Calculated properties

cleavage of SiH3Cl* into SiH2Cl* + H* on a δ-Ni2Si(100) slab (cell axes b < a < c) terminated by Ni and pre-covered by 5.7 Cl per nm², A = 1.05 nm²
functional: RPBE//rev-vdW-DF2
remark: the barrier may be too high, as the path starts above the reactants' lowest state
Ea,rev (from separately adsorbed products): 0.59 eV
energy of the activated complex relative to the reactant in the gas phase: 0.06 eV
difference in gas-referenced transition-state energy between the covered and clean surfaces (covered − clean): 1.07 eV

surface reaction *HF → *F + *H on the Rh(111) surface already carrying 11.9 fluorine atoms per nm², A = 1.01 nm²
functional: rev-vdW-DF2
remark: this method missed its lab check on clean surfaces' barriers; the barrier may be too high, as the path starts above the reactants' lowest state; a lower path, on which other bonds change too, may exist; only an estimate, as no saddle converged
Ea,rev (from separately adsorbed products): 0.25 eV
energy of the activated complex relative to the reactant in the gas phase: 1.92 eV